DFT results

Calculations on Nb4KrF22 (space group No. 2) with r2SCAN+rVV10 yield a density of 3.58 g cm⁻³, an energy relative to competing phases of 16 meV atom⁻¹ and a cohesive energy of 4.71 eV/atom.